Computed values

r²SCAN run on amorphous InGaZnO_x (In/Ga/Zn molar ratio 3/1/2), O atom (bonded to 1 Ga and 3 Zn; 2.94 Å from the defect) at an O vacancy with one H 3.6 Å away (charge -1; as H on metal; the missing O was bonded to 3 In and 1 Ga; the metals nearest to the vacant site are Zn at 1.5 Å, Ga at 1.6 Å, In at 2.5 Å, Zn at 2.8 Å and Zn at 3.5 Å) (remark: such values missed their lab check; a learned potential made the glass; it may ionize in a larger cell; metals trap two of the electrons, and in HSE06 such forms are almost never as stable as charge +1) finished: quadrupole coupling C_Q of ¹⁷O = -3.86 MHz, field-gradient asymmetry η = 0.51
transition-state theory on HSE06-D3(BJ)//r²SCAN+rVV10 run on (0001)-oriented 4H-SiC in which every outermost silicon atom carries one hydrogen atom, etch step (*C)3Si• + PF5(g) → (*C)3SiF + PF4(g) (the dangling bond taking F from PF5), lateral cell size: 0.98 nm² (remark: this method missed its lab check on barriers; on the hexagonally stacked one of this polytype's two terraces; semilocal DFT tends to lower or remove radicals' barriers) finished: log10 of the rate of crossing the barrier in s⁻¹ (from the gas at 1 Torr, per free site, 25 °C) = -7.6, log10 of the rate of crossing the barrier in s⁻¹ (from the gas at 1 Torr, per free site, 250 °C) = -3.2, log10 of the rate of crossing the barrier in s⁻¹ (from the gas at 1 Torr, per free site, 600 °C) = -0.6, log10 of the rate constant of crossing the barrier in s⁻¹ (from the adsorbed state, 25 °C) = -0.8, log10 of the rate constant of crossing the barrier in s⁻¹ (from the adsorbed state, 250 °C) = 5.0, log10 of the rate constant of crossing the barrier in s⁻¹ (from the adsorbed state, 600 °C) = 8.2
ωB97M-V//ωB97X-D3(BJ) run on pre-reactive complex for gas-phase ligand exchange between RhCl(PF3)2 and SiH(CH3)3 to form RhH(PF3)2 and SiCl(CH3)3, spin singlet (remark: not checked against measurements) finished: enthalpy at 298 K relative to the separated reactants = -102.3 kJ/mol
B2GP-PLYP-D3(BJ)//ωB97X-D3(BJ) run on gas-phase dissociation MnCp(CO)2(PF3) → MnCp(CO)2 + PF3 (remark: not checked against measurements; the double hybrid and the other functionals disagree; a ground state's spin is unsure; spin-contaminated) finished: bond dissociation energy at 0 K = 3.35 eV
RPBE on rescaled r²SCAN geometries run on cubic HfN (space group Fm-3m, No. 225), self-supporting film (orientation (100), thickness 0.23 nm), conduction along [011] at 300 K, thickness of 1 atomic plane (remark: not checked against measurements; functionals differ widely on its moments) finished: ballistic conductance per width = 3.43 G₀/nm, ballistic conductance per cross-sectional area = 1.17 ×10¹⁵ S/m², ratio to the bulk's ballistic conductance per area = 1.03, ratio to the bulk's conductivity (at the same constant relaxation time) = 0.501, share of the ballistic conductance in the majority spin channel = 66 %
DD-r²SCAN run on zinc blende ZnS, defect pair of the S vacancy and Al replacing Zn, ground-state configuration in each charge state (remark: the pair may not be bound; not checked against measurements) finished: relaxation volume (charge +1, Fermi level at the valence band top) = -6.7 Å³, relaxation volume (charge +1, Fermi level at the conduction band bottom) = 3.1 Å³, slope of the formation energy with tensile biaxial strain in the (001) plane (charge +1, Fermi level at the valence band top, minimum over orientations) = 4 meV/%, slope of the formation energy with tensile biaxial strain in the (001) plane (charge +1, Fermi level at the valence band top, maximum over orientations) = 72 meV/%, slope of the formation energy with tensile strain under uniaxial stress along [110] (charge +1, Fermi level at the valence band top, minimum over orientations) = -4 meV/%, slope of the formation energy with tensile strain under uniaxial stress along [110] (charge +1, Fermi level at the valence band top, maximum over orientations) = 72 meV/%
B3LYP-D4/C-PCM run on aqueous cleavage of the Si-N bond of SiF3-N(SiH3)2 (a cluster model of silicon nitride) by acetic acid, associative pathway, 3 additional explicit waters, etchant concentration 1 mol/L (remark: this method missed its lab check; another of the molecules may react from a side branch more easily; ωB97M-V's Si-N barriers are far below those from measured etch rates) finished: Gibbs energy rise at 25 °C (between the two points that set ωB97M-V's barrier) = 45.1 kJ/mol
r²SCAN run on W (space group Im-3m, No. 229), ordered Be-for-W substitution (1 per 16 W sites), neutral W15Be supercell, space group Pm-3m, uniaxial tension along [100], transverse stresses relaxed finished: distance between the W-W neighbours that the load stretches most (at 12.5% tensile strain) = 3.540 Å, distance between the W-W neighbours that the load stretches most (at 15% tensile strain) = 3.587 Å, distance between the W-W neighbours that the load stretches most (at 17.5% tensile strain) = 3.629 Å
ωB97M-V/C-PCM//B3LYP-D4 run on Ge–O bond cleavage in Ge(OH)3-OSiH3 (a cluster model of SiGe oxide) by aqueous OH⁻, no additional explicit waters, 1 M etchant, associative pathway (remark: this method missed its lab check; with so few waters the barrier may be far off) finished: Gibbs energy barrier at 25 °C (largest rise from the reactants or any minimum reached first) = 35.2 kJ/mol, log10 of the Eyring rate per bond in s⁻¹ (25 °C, 1 mol/L of etchant) = 6.6
B2GP-PLYP-D3(BJ)//ωB97X-D3(BJ) run on gas-phase reaction e + Cr(CO)4(OH2) → CO⁺ + Cr(CO)3(OH2) + 2e (remark: not checked against measurements) finished: thermochemical threshold energy at 0 K = 15.79 eV
r²SCAN + T-matrix run on alpha-Al2O3, H replacing O, q = +1 (remark: not checked against measurements; the defect's scattering is probably a little low; a charged defect's resonance can depend on the cell's size) finished: lowest resonant phonon-scattering frequency (sharp or broad, from the scattering phase shifts) = 11 THz
rev-vdW-DF2 run on WO adsorbed on Si-terminated tetragonal WSi2(112) precovered with 12.1 O per nm², 1.24 nm² cell (remark: this method missed its lab check on clean surfaces; the surface itself rearranges; the layer rearranges into a higher form than its reference, and a lower one may exist; may include a further rebuilding of the surface) finished: formation energy (against W(s), H2O(g) and H2(g)) = 1.79 eV, change in adsorption energy from the clean surface (positive if weaker) = 2.20 eV